Simulation summary

InAlP2 (P-4m2) containing 1.4×10²¹ Be atoms/cm³ in place of 12.5% of the In atoms, ordered alloy, periodic dopants in charge state q = 0, undoped lattice parameters from r2SCAN | r2SCAN meta-GGA (remark: not checked against measurements) | Δ(E_VBM − EF) on switching on spin-orbit coupling for the pristine host in the rigid-band approximation (RBA) at the same p-type carrier density: 0.026 eV
Al-doped Si3Ge (P-4m2, 0.521% of Si sites substituted, 1.9×10²⁰ cm⁻³), ordered alloy, charge-neutral dopants repeated periodically, Si_2Ge_2-coordinated site, cell at the pristine-host r2SCAN lattice, site symmetry mm2 (C2v) | r2SCAN meta-GGA (remark: not checked against measurements; another form is close in energy, and other methods may prefer it) | Δ(E_VBM − EF) on switching on spin-orbit coupling for the pristine host in the rigid-band approximation (RBA) at the same p-type carrier density: 0.035 eV
2H-MoSe2 (P63/mmc) with Br on 2.08% of the Se sites (6.7×10²⁰ cm⁻³), bulk layered crystal, periodic array of neutral dopants, at the undoped r2SCAN+rVV10 lattice | r2SCAN on r2SCAN+rVV10 geometries (remark: not checked against measurements) | Δ(EF − E_CBM) on switching on spin-orbit coupling for the pristine host in the rigid-band approximation (RBA) at the same n-type carrier density: -0.001 eV
Ga:CdSe in the wurtzite (P6₃mc) structure at [Ga] = 4.9×10²⁰ cm⁻³, i.e. 2.78% of the Cd sites, periodic neutral dopants, pristine r2SCAN+rVV10 cell | r2SCAN meta-GGA (remark: not checked against measurements) | Δ(EF − E_CBM) on switching on spin-orbit coupling for the pristine host in the rigid-band approximation (RBA) at the same n-type carrier density: 0.002 eV
As-site-doped BAs (F-43m) with 5.7×10²⁰ Se atoms per cm³ (1.56% of that sublattice), periodically doped with neutral impurities, r2SCAN cell parameters from before doping | r2SCAN meta-GGA (remark: not checked against measurements) | Δ(EF − E_CBM) on switching on spin-orbit coupling for the pristine host in the rigid-band approximation (RBA) at the same n-type carrier density: -0.001 eV
rutile GeO2 (P42/mnm) with Sb on 4.17% of the Ge sites (1.5×10²¹ cm⁻³), periodic array of neutral dopants, at the undoped r2SCAN lattice | r2SCAN meta-GGA (remark: not checked against measurements) | Δ(EF − E_CBM) on switching on spin-orbit coupling for the pristine host in the rigid-band approximation (RBA) at the same n-type carrier density: 0.000 eV